Within MACE-MPA-0 (machine-learned potential), the Sr$_2$PbGe$_2$(100) surface (space group Cmmm) (8.1-Å-thick slab) is found to have a specific surface energy of 0.6 J m-2. Within DFT-HSE06, Al substituting for Ga in Ti4GaSn (space group P-6m2) (1 in 6) is found to have a density of states within about 0.4 eV of the Fermi energy of 0.554 states/eV per atom. Within r²SCAN+D3(BJ), RhNbO$_4$ (space group P2/c) is found to have a V/N of 11 Å^3/atom. A Co-for-Nb substitution in NbS (space group P3m1) (1/18 substitution) was studied in GFN1-xTB (tight binding) (remark: doubtful: it relaxed to a cell whose proportions differ from the given one's by over 8%), where its density of states within about 0.4 eV of the Fermi energy equals 1.571 states/eV per atom. The (010) surface of Sr2AuIn3 (space group Cm) (9.7 Å film) was studied in PBEsol+D3(BJ), where its calculated E$_g$ equals 0.0 eV. Within DFT-HSE06, Ca$_3$PdAl$_3$Ge$_2$ (space group P$\bar{6}$2m) is found to have a density of states within about 0.4 eV of the Fermi energy of 0.331 states/eV per atom, a Voigt–Reuss–Hill shear modulus of 49.50 GPa, an E$_{VRH}$ of 120.0 GPa, a c$_{11}$ of 119.1 GPa, a c$_{12}$ of 34.44 GPa and a c$_{13}$ of 48.43 GPa. the ordered Hg$_{0.8}$Zn$_{0.2}$Se$_{0.8}$Te$_{0.2}$(010) surface (space group Imm2) (8.7-Å-thick slab) was studied in DFT-HSE06, where its calculated E$_g$ equals 1.2 eV. Within DFT-PBEsol, the Hf$_2$Ge(101) surface (space group I4/mcm) (6.1-Å-thick slab) is found to have a specific surface energy of 2.2 J m-2.